Calculations on CaMnCr4Se8 in No. 216 ([111] axis strained uniaxially by +0.5%) with DFT (PBEsol) (remark: without LO-TO splitting) yield a highest zone-center phonon of 287 cm⁻¹.

With HISS, we obtain for Sn3NO4F3 in No. 146 (at a pressure of 10 GPa) (remark: without LO-TO splitting) a highest zone-center phonon of 1521 cm⁻¹.

Calculations on CsAcSSe in No. 160 with DFT (PBEsol) (remark: without LO-TO splitting) yield a highest zone-center phonon of 200 cm⁻¹.

Calculations on AlB4As5 in No. 160 with DFT (PBEsol) (remark: without LO-TO splitting) yield a highest zone-center phonon of 680 cm⁻¹.

With DFT-LDA, we obtain for SbRh3 in Pm-3m (-1.2% biaxial strain in the (001) plane) (remark: without LO-TO splitting) a highest zone-center phonon of 247 cm⁻¹.

With PET-OMat-S (machine-learned potential), we obtain for ZrWB4 in Immm (remark: without LO-TO splitting) a highest zone-center phonon of 807 cm⁻¹.

With DFT (PBEsol), we obtain for KRbH2F4 in I422 (at 2 GPa) (remark: without LO-TO splitting) a highest zone-center phonon of 1689 cm⁻¹.

Calculations on BaCd2Sb in No. 99 with HISS (remark: without LO-TO splitting) yield a highest zone-center phonon of 129 cm⁻¹.